Computed values

crystal, space group, case, method, result
Hg2ScIn3Sn2S12, #44, Ag interstitial (Ag_i), r2SCAN+rVV10, change in cell volume induced by one extra silver atom 9.4 Å³; change in total cell magnetisation on addition of one silver atom 0.00 μ_B
Y3Zr4O12F, R3, interstitial H, "derived from HSE06, and from the study of a defect (r2SCAN, against HSE06's band edges)", formation energy of H⁺ with the Fermi level at the H donor level 1.94 eV